DFT results

Calculations on SrPdP in P6₃/mmc with GGA-PBEsol yield a resistivity anisotropy ρ_max/ρ_min of 23.42, a lowest principal resistivity ρ_min at 300 K (phonon scattering only) of 19.29 micro-ohm cm and a square-wire resistivity ρ (w = 8 nm, T = 300 K) of 28.2 micro-ohm cm.